Q: What does rev-vdW-DF2//r²SCAN+rVV10 give for a full inhibitor layer of butanoic acid (bound by nPrCOOH → C4H7O* + O* + ½ H2) on clean W(110) (1.48 nm² cell, 4.0 molecules per nm²) (remark: r2SCAN+rVV10 missed its lab check on layers' densities and losses; the first product reacted further)?
A: The average reaction energy per molecule is -3.40 eV and the ΔE$_{r}$ of re-attaching the weakest-held molecule is -2.55 eV.